| Crystal | System | Functional | Remark | Result |
|---|---|---|---|---|
| gas-phase reaction Al(CH3)3 + H2O2 → Al(CH3)2(OOH) + CH4 | - | CCSD(T)//ωB97X-D3(BJ) | - | reaction enthalpy ΔHr (298 K) -162.7 kJ mol⁻¹ |
| gas-phase reaction Si(nPr)Cl3 + NH3 → Si(nPr)Cl2(NH2) + HCl | - | CCSD(T)//PBE0-D3(BJ) | - | ΔrH(298 K) 25.7 kJ mol⁻¹ |
| homogeneous gas reaction in which TaBr5 and AlI3 swap ligands to yield TaBr4I and AlBrI2 | - | PW6B95-D3(BJ)//ωB97X-D3(BJ) | not checked against measurements | reaction enthalpy ΔHr (298 K) 0.7 kJ mol⁻¹ |
| gas-phase oxidative addition RhCp(CO) + SiH2Cl2 → Rh(SiH2Cl)CpCl(CO) | - | PW6B95-D3(BJ)//ωB97X-D3(BJ) | the same calculation in ωB97M-V missed its lab check on transition metals' reaction enthalpies | reaction enthalpy ΔHr (298 K) -144.1 kJ mol⁻¹ |
| gas-phase oxidative addition Rh(EtCp) + HCl → RhH(EtCp)Cl | - | ωB97M-V//ωB97X-D3(BJ) | this method missed its lab check on transition metals' reaction enthalpies | reaction enthalpy ΔHr (298 K) -187.4 kJ mol⁻¹; reaction free energy ΔG at 100 °C and 1 bar -127.3 kJ mol⁻¹; reaction free energy ΔG at 200 °C and 1 bar -110.7 kJ mol⁻¹; reaction free energy ΔG at 300 °C and 1 bar -94.2 kJ mol⁻¹; reaction free energy ΔG at 400 °C and 1 bar -77.7 kJ mol⁻¹ |
| gas-phase reaction Mg(tBu)2 → MgH(tBu) + Me2C=CH2 | - | CCSD(T)//PBE0-D3(BJ) | not checked against measurements | ΔrH(298 K) 62.3 kJ mol⁻¹ |
| the gas-phase protolysis SnCl2 + CH3OH → Sn(CH3O)Cl + HCl | - | PBE0-D3(BJ)//ωB97X-D3(BJ) | - | reaction enthalpy ΔHr (298 K) 54.5 kJ mol⁻¹ |
| gas-phase reaction of Co(CO)3 with SiH4 giving the oxidative-addition product CoH(SiH3)(CO)3 | - | PW6B95-D3(BJ)//ωB97X-D3(BJ) | the same calculation in ωB97M-V missed its lab check on transition metals' reaction enthalpies; the bond is only partly broken in the product | reaction enthalpy ΔHr (298 K) -42.3 kJ mol⁻¹ |
| gas-phase reaction Ta((CH3)3CN)(N(CH3)2)3 → Ta((CH3)3CN)(N(CH3)2)2 + N(CH3)2 | - | ωB97M-V//PBE0-D3(BJ) | not checked against measurements | heat of reaction, ΔH, at 298 K 381.2 kJ mol⁻¹ |
| the gas-phase reaction cyclo[C(CHCH2)CHCHCHCHCH] → cyclo[C(CCH)CHCHCHCHCH] + H2 | - | ωB97M(2)//PBE0-D3(BJ) | not checked against measurements | heat of reaction, ΔH, at 298 K 172.7 kJ mol⁻¹ |
| gas-phase protolysis Rh(EtCp)(CO)2 + HI → RhI(CO)2 + EtCpH | EtCpH: 1-ethylcyclopentadiene | r2SCAN-D4//ωB97X-D3(BJ) | the same calculation in ωB97M-V missed its lab check on transition metals' reaction enthalpies | reaction enthalpy ΔHr (298 K) 72.1 kJ mol⁻¹ |
| gas-phase reaction BCl2(NHiPr) → BHCl2 + HN=CMe2 | - | ωB97M(2)//PBE0-D3(BJ) | not checked against measurements | ΔrH(298 K) 215.3 kJ mol⁻¹ |
| the gas-phase ligand exchange SiCl(CH3)3 + AlCl3 → SiCl2(CH3)2 + Al(CH3)Cl2 | - | PW6B95-D3(BJ)//ωB97X-D3(BJ) | not checked against measurements | reaction enthalpy ΔHr (298 K) 37.4 kJ mol⁻¹ |
| homogeneous gas reaction in which MoCl4 and AlH3 swap ligands to yield MoHCl3 and AlH2Cl | - | PW6B95-D3(BJ)//ωB97X-D3(BJ) | not checked against measurements | reaction enthalpy ΔHr (298 K) -53.6 kJ mol⁻¹ |
| gas-phase reaction AlMe2(OiPr) + H2O → AlMe2(OH) + iPrOH | - | r2SCAN-D4//PBE0-D3(BJ) | not checked against measurements | ΔrH(298 K) 0.4 kJ mol⁻¹ |
| gas-phase reaction SiH2I2 → SiHI2 + H | - | PBE0-D3(BJ) | not checked against measurements | heat of reaction, ΔH, at 298 K 342.2 kJ mol⁻¹; ΔS at 298 K and 1 bar 124 J/(mol K) |